TaVSe5 (I4mm, tetragonal), pressurized to 1.5 GPa by DFT-PBEsol -> lattice constant a 6.562 Å, lattice constant c 11.36 Å, density 4.254 g/cm³, mean distance to the nearest neighbour 2.309 Å, shortest distance from Ta to its first shell of neighbours 2.337 Å, longest distance from Ta to its first shell of neighbours 2.437 Å
Y2TiN2O2 (P-6m2), at 2.5 GPa by DFT-PBE -> lattice constant a 3.356 Å, lattice constant c 9.575 Å, density 5.079 g/cm³, mean distance to the nearest neighbour 2.144 Å, mean distance from the Ti site to its 5 nearest neighbours 1.986 Å